First-principles data

CaZn2Al2 in I4/mmm was studied in r²SCAN+rVV10, where its calculated VBM–CBM gap equals 0.0 eV.
NaGeAs in P3m1 was studied in hybrid DFT (HSE06), where its calculated VBM–CBM gap equals 0.8 eV.
AuGeAs2 in C2/m (under biaxial strain of +0.75% in the (010) plane) was studied in hybrid DFT (HSE06), where its calculated VBM–CBM gap equals 0.0 eV.
Ta8Au in I4/mmm was studied in HSE03, where its calculated VBM–CBM gap equals 0.0 eV.
Within DFT (LDA), Al2InB2As5 in Cm is found to have a calculated VBM–CBM gap of 0.3 eV.
RbLiWO4 in I-4 (-1.2% uniaxial strain along [001]) was studied in DFT (r2SCAN), where its calculated VBM–CBM gap equals 5.6 eV.
ordered Sn0.5Si0.5O2 in I-4 (under 7.5 GPa) was studied in PBEsol+D3(BJ), where its calculated VBM–CBM gap equals 2.6 eV.
Within hybrid DFT (HSE06), FrInO2 in I-42d ([100] axis strained uniaxially by -1%) is found to have a calculated VBM–CBM gap of 3.1 eV.